Computed values

a-InGaZnO$_{4}$, initially bare, after adding HBr at 3.4 nm⁻², recoil ejection of Br from the surface, kick along the outward normal to the Br atom, which has 1 Br-In bond to the surface and is outermost, 1.16 nm² cell at 0 K, one trajectory after a recoil of 4.614 eV by r²SCAN molecular dynamics (remark: the fragment may still share charge with the slab where its flight was stopped; a learned potential made the glass) => magnetic moment within the Br's atomic spheres (at 16.3 fs) 0.00 μB, magnetic moment within the Br's atomic spheres (at 32.8 fs) 0.00 μB, magnetic moment within the Br's atomic spheres (at 50.8 fs) 0.00 μB, magnetic moment within the Br's atomic spheres (at 73.3 fs) 0.00 μB, magnetic moment within the Br's atomic spheres (at 97.3 fs) 0.00 μB, magnetic moment within the Br's atomic spheres (at 124.3 fs) 0.00 μB
AlN, point defect Tc$_\text{Al}$, net spin 4 μB at charge 0 and 5 μB at charge -1, in a metastable form at charge 0 by DFT (r2SCAN) (remark: such barriers missed their lab check, and real ones can be far lower) => classical capture barrier from the configuration-coordinate curves (electron capture at charge 0) 0.27 eV, Marcus capture barrier (electron capture at charge 0) 0.28 eV, Marcus capture barrier (hole capture at charge -1) 1.50 eV
Pt(MeCp)Me3 adsorbed on amorphous HfO2 with 6.7 F per nm², coverage 0.84 per nm², intact by rev-vdW-DF2//r²SCAN+rVV10 (remark: not checked against measurements; one small patch, and a learned potential made the glass; the surface is metastable, as it has a lower form) => adsorption energy (negative if bound) -0.93 eV
alpha-cristobalite SiO$_{2}$ (101) surface carrying 4.9 × 10¹⁴ single silanols/cm², band of the O-C stretch of CH3 bonded to O (the lower in wavenumber of 2 such; one mode per cell) at the reacting site after the step O-Hf(OMe)3* + H2O → O-Hf(OH)(OMe)2* + MeOH (earlier: Hf(OMe)4 monomer binds at O-H and loses OMe as MeOH), 1.6 nm² cell by DFT-PBEsol (remark: such values missed their lab check in r2SCAN+rVV10; the product may have lower forms) => harmonic wavenumber 1103 cm-1
TaC in Fm$\bar{3}$m, no. 225, vacancy-assisted Sc migration, on Ta's site, paired with a vacancy of Ta by RPBE on r²SCAN geometries (remark: not checked against measurements; a saddle isn't fully relaxed; activation energies built on it missed their lab check) => migration barrier (in all three dimensions) 5.42 eV, top of the highest hop in which the guest moves (above the lowest guest-vacancy pair) 4.55 eV
pristine β-Si$_{3}$N$_{4}$(0001), Si atom (bonded to 2 H and 2 I) of intact adsorbed SiH2I2, coverage 0.67 per nm² by HSE06 ΔSCF on r²SCAN+rVV10 geometries (remark: not checked against measurements; the surface is metastable, as it has a lower form; at best metastable, as a reacted form is lower) => core-level Si 2p3/2 binding-energy shift (relative to Si bonded to 2 H and 2 I in gaseous SiH2I2) -0.07 eV
hydroxylated α-Al$_{2}$O$_{3}$(0001) slab carrying 15.3 bridging OH groups per square nanometer of surface, surface O atom (bonded to 2 Al, and to Al of the adsorbate; level with the adsorbate-free surface's top heavy atom) beside the adsorbed product of the step O-AlMeCl* + O3 → O-AlCl(CH2-OOOH)* (earlier: AlMe2Cl monomer binds at O-H and loses Me as CH4), coverage 0.73 per nm² by r²SCAN on r²SCAN+rVV10 geometries (remark: the product may have lower forms) => Bader charge of O (ground state) -1.65 e, Bader charge of O (with the core hole, counting its charge) -0.93 e
the second intermediate in the aqueous cleavage of the Si-O bond of Si(OH)3-OB(OH)3⁻ (a cluster model of borosilicate glass) by HF with H3PO4, 3 further explicit waters, etchant at 1 mol/L, its parts already together, associative path; at this point: adduct by ωB97M-V/SMD//B3LYP-D4 => Si-O Wiberg bond order (bond to the leaving group) 0.38, intrinsic atomic orbital charge on the central Si 1.92 e, intrinsic atomic orbital charge on the leaving O -0.72 e, Si-F Wiberg bond order (new bond) 0.52
amorphous InGaZnO_x (In/Ga/Zn molar ratio 4/1/1), O atom (bonded to 3 In; 2.85 Å from the defect) at an O vacancy holding two H (charge +2; as one H on metal and a hydroxyl; the missing O was bonded to 3 In; nearest metals In at 2.1 Å, In at 2.1 Å, In at 2.2 Å, In at 3.0 Å and In at 3.5 Å) by LAK on r²SCAN geometries (remark: such values missed their lab check; a learned potential made the glass; the structure isn't a minimum in HSE06; the sign means little, as η is near 1) => quadrupole coupling C_Q of ¹⁷O 3.26 MHz
Si(001)–SiO$_{2}$ interface model 3, Si atom (bonded to 1 H at 1.48 Å and 3 Si at 2.31 to 2.33 Å; bonded to the added H; 2.1 Å into the Si from the interface) at a Si vacancy with added 3 H (charge +1; 3.3 Å into the Si from the interface) in a stack by r²SCAN ΔSCF on HSE06 geometries (remark: atoms' shifts narrowly missed their lab check; one small model of the interface; a final state kept from drawing electrons into an empty level; the frozen core made Si's shifts 12% too large in test molecules) => core-level Si 2p binding-energy shift (relative to the same atom without the defect) 0.23 eV
4-atom Re cluster on bare distorted cubic TaN(100), unreacted with the surface by RPBE (remark: the same calculation in r2SCAN+rVV10 missed its lab check; rests on an intact structure that is metastable against reacting with the surface; a soft, vacancy-free slab, unlike the real crystal) => energy of the heaped or upright form less the flat-lying form 0.39 eV
an As vacancy near the interface of Al2O3 on In-terminated InAs(001), 2.0 Å into the InAs from interface 1, the upper cation-terminated (001) face of InAs against Al2O3, at a site bonded to 4 In by TASK (remark: one site in one model; one charge is only metastable; includes a wider rearrangement of the stack; the defect moves or rebonds away from this site; the same calculation in HSE06 missed its lab check) => transition level above valence band of InAs (-1/-2) 1.84 eV
non-crystalline Zr$_{2}$Al$_{2}$O$_{7}$, reaction Zr-O + NH3 → Zr-NH2 + H-O of one molecule with one Zr-O bond, at one 2.17 Å bond picked as typical, with the attacked Zr bonded to 8 O, and the leaving O to 1 Al and 2 Zr at angles of 97° and 112° to the bond by rev-vdW-DF2 on r²SCAN+rVV10 geometries (remark: barely checked against measurements; a learned potential made the glass; other bonds change too; probably about 0.2 eV too low, to judge by coupled cluster on molecules; the search is unsure in glasses with a metal; the attacked bond doesn't fully break) => transition-state energy (relative to the free gas and the empty glass) 3.70 eV
Ga dangling bond (back-bonds to two As and one O) near Al$_{2}$O$_{3}$ on In$_{0.5}$Ga$_{0.5}$As(001) with a cation-terminated surface, 0.5 Å into the In0.5Ga0.5As from interface 1, the upper cation-terminated (001) face of In0.5Ga0.5As against Al2O3, total charge 0, reaction: Ga-H → bare Ga + H on a nearby anion by RPBE (remark: one path at one site in one model; not checked against measurements) => forward barrier 1.14 eV, reverse barrier 0.26 eV, reaction energy (final less initial state) 0.88 eV
C in Fd-3m, Pd on C's site, charge +2 by r²SCAN + T-matrix (remark: not checked against measurements) => lowest resonant phonon-scattering frequency (sharp or broad, from the scattering phase shifts) 5.8 THz
Co substituting for Ni at the (011) twin boundary in MnP-type NiSi, 1.51 solute atoms per nm² by DFT (r2SCAN) (remark: the solute's site lies off the boundary plane) => shortest Co-Si distance 2.22 Å, shortest Co-Ni distance 2.60 Å, Bader charge of the Co solute -0.71 e, expansion normal to the boundary, relative to the clean one -0.03 Å